Mg2BeHgZn2Te4S2 in P1 was studied in PET-OMAD-S (machine-learned potential), where its polycrystalline shear wave velocity equals 1.972 km s⁻¹ and its elastic Debye temperature θD equals 221.8 K. LaIrP in P6_3/mmc was studied in PBEsol, where its volume equals 20.2 Å3/atom.